Calculated properties

According to r²SCAN, an O atom (bonded to 2 Ga and 1 Zn; 3.23 Å from the defect) at an O vacancy holding one H (charge +1; as H on metal; the missing O was bonded to 3 Ga; nearest metals Ga at 1.9 Å, Ga at 2.4 Å, Ga at 2.8 Å, Zn at 2.9 Å and Zn at 3.4 Å) in amorphous gallium zinc oxide with an atomic Ga:Zn ratio of 1:1 (remark: not checked against measurements; a learned potential made the glass; without the cell's charged background, about 0.2 eV higher per unit of positive charge; with the core hole its sign may differ) has an initial-state oxygen 1s core-electron binding energy minus its mean value in the film without defects of -0.59 eV and a defect-induced initial-state shift in the O 1s binding energy of the same atom of -0.06 eV.